Calculated properties

Crystal; Symmetry; System; Theory; Remark; Result
amorphous indium gallium zinc oxide with an atomic ratio of In:Ga:Zn = 2:1:2; -; "In atom (bonded to 5 O; 2.71 Å from the defect) at interstitial H (charge +1; as a hydroxyl; nearest metals In at 2.6 Å, In at 2.7 Å, Ga at 2.7 Å, In at 2.8 Å and In at 3.0 Å)"; r²SCAN; "such values missed their lab check, which had only other elements; a learned potential made the glass; the sign means little, as η is near 1"; "quadrupole coupling constant C_Q of ¹¹⁵In 165 MHz; EFG tensor asymmetry 0.91"
BeTe; F-43m; tensile loading in the [111] direction, uniaxial stress state; RPBE; not checked against measurements; critical engineering strain εc at peak tensile stress 12.5 %
monoclinic HfO₂; P2₁/c; nearest-neighbor N_O–N_O pair, most stable configuration of each charge state; HSE; "the spin is unsure; the supercell may bias an open shell's anisotropy; not checked against measurements"; "min eig(Pij), elastic dipole tensor, q = +2, EF − E_VBM = 0 (positive for expansion) 1.7 eV; intermediate principal double-force moment of the defect (elastic dipole, positive = expansive), charge +2, Fermi level at the top of the valence band 6.1 eV; largest principal value of the elastic dipole tensor in charge state +2 with the Fermi level at the VBM (positive for lattice expansion) 11.6 eV"
Te at the coincidence interface of Cu(111) with Ru(0001); -; one solute atom per 0.72 nm², matched at 13:12 surface cells, rotated by 16.1°, Ru strained by -2.7% and -2.7%; GGA-PBEsol; "the same calculation in r2SCAN missed its lab check; an idealized interface, with no sites tried inside the Ru; the conductor would break within itself first"; Rice-Wang change in cleavage work per impurity atom (negative when embrittling), impurity left on the Cu side of the cleaved interface -1.94 eV
amorphous gallium-zinc oxide (5:1 Ga:Zn); -; "Ga atom (bonded to 4 O and 1 H; to 5 O without the defect; 2.08 Å from the defect) at an O vacancy holding two H (charge +2; as one H on metal and a hydroxyl; the missing O was bonded to 2 Ga and 1 Zn; nearest metals Ga at 1.8 Å, Ga at 2.1 Å, Zn at 2.5 Å, Ga at 2.9 Å and Ga at 3.1 Å)"; HSE06 on r2SCAN geometries; "such values missed their lab check; a learned potential made the glass; the sign means little, as η is near 1"; ⁷¹Ga quadrupole coupling constant (C_Q) -18.8 MHz
ZrC; Fm-3m; vacancy-mediated nickel diffusion, substituting for C, as a complex with a vacant C site; HSE06 on r2SCAN geometries; "not checked against measurements; a hybrid on so coarse a k-mesh is unreliable in a metal; activation energies built on it missed their lab check"; migration barrier in all three dimensions 2.63 eV
InP; F-43m; ordered alloy with Te substituting for 1 of 8 P atoms, charge-neutral In₈P₇Te cell with F-43m symmetry, under [111] uniaxial tensile stress, remaining stresses zero; r²SCAN; -; "shortest In–P bond length at peak stress among bonds present in the unstrained crystal 2.55 Å; max. In-P interatomic distance at max. stress (zero-strain neighbor list) 3.09 Å; shortest In–Te bond length at peak stress among bonds present in the unstrained crystal 2.89 Å; max. In-Te interatomic distance at max. stress (zero-strain neighbor list) 3.27 Å"
W₂C; P-31m; one O atom captured by the C monovacancy, energetically preferred site on the C sublattice; r2SCAN+rVV10 on rescaled r2SCAN geometries; "not checked against measurements; includes the vacancy's move to another kind of site"; "common logarithm of the vacancy content per matrix atom that puts half of the O in O–vacancy complexes at 100 °C -10.0; common logarithm of the vacancy content per matrix atom that puts half of the O in O–vacancy complexes at 400 °C -5.7; common logarithm of the vacancy content per matrix atom that puts half of the O in O–vacancy complexes at 800 °C -3.8"
amorphous indium gallium zinc oxide with an atomic ratio of In:Ga:Zn = 3:2:1; -; "O atom (bonded to 1 In, 1 Ga and 1 Zn; 2.73 Å from the defect) at an O vacancy (charge +2; the missing O was bonded to 1 In, 2 Ga and 1 Zn; nearest metals In at 2.3 Å, Ga at 2.3 Å, Ga at 2.4 Å, Zn at 2.9 Å and Ga at 3.0 Å)"; r²SCAN; "such values missed their lab check; a learned potential made the glass"; "¹⁷O C_Q 5.70 MHz; EFG tensor asymmetry 0.80"
amorphous indium-zinc oxide (1:2 In:Zn); -; "Zn atom (with a share of the trapped electrons; neighbours O at 1.94, 1.95 and 2.00 Å; nearest metal In at 2.61 Å; 3.31 Å from the defect) at interstitial H (charge -1; as a hydroxyl; nearest metals In at 2.5 Å, In at 2.6 Å, In at 2.8 Å, In at 2.9 Å and In at 3.3 Å)"; LAK ΔSCF on r2SCAN geometries; "not checked against measurements; a learned potential made the glass; metals trap two of the electrons, and in HSE06 such forms are almost never as stable as charge +1; includes a lasting rearrangement of the glass; without the cell's charged background, about 0.2 eV higher per unit of positive charge"; Zn 2p XPS binding energy shift vs. the mean over Zn atoms in the defect-free film -0.06 eV
gas-phase dissociative electron attachment e⁻ + NiCl2(tmeda) → NiCl2⁻ + tmeda; -; tmeda: tetramethylethylenediamine; B2GP-PLYP-D3(BJ)//ωB97X-D3(BJ); not checked against measurements; 0 K thermochemical limit for the reaction -0.87 eV
4H-SiC(0001) (H-covered, one H atop each uppermost Si); -; recoil ejection of SiH from the surface, COM kick to SiH along the outward normal, E_recoil = 13.21 eV, 3 Si-C bonds to slab, group's Si at depth 1.49 Å from topmost atom, A_cell = 0.98 nm², T = 0 K, one run; r2SCAN molecular dynamics; -; "sum of the sphere-projected local magnetic moments on the SiH at 5.9 fs 0.00 μB; sum of the sphere-projected local magnetic moments on the SiH at 12.59 fs 0.00 μB; sum of the sphere-projected local magnetic moments on the SiH at 21.03 fs 0.00 μB; sum of the sphere-projected local magnetic moments on the SiH at 34.53 fs 0.16 μB; sum of the sphere-projected local magnetic moments on the SiH at 54.03 fs 0.24 μB; sum of the sphere-projected local magnetic moments on the SiH at 76.53 fs 0.26 μB"